First-principles data

| crystal | space group | system | functional | single-atom spring constant k<sub>max</sub> along the stiffest direction with all other atoms clamped [eV/Å²] | on-site force constant along the intermediate principal axis (all other atoms fixed) [eV/Å²] | on-site force constant along the softest direction (all other atoms fixed) [eV/Å²] |
|---|---|---|---|---|---|---|
| monoclinic HfO<sub>2</sub> | P2<sub>1</sub>/c | C<sub>O</sub>-Y<sub>Hf</sub> complex, charge +2, at a 3-fold site of O, C1 symmetry, atom: the defect's C, with 2 O, 2 Hf and 1 Y as neighbours | r2SCAN meta-GGA | 34.3 | 25.0 | 9.69 |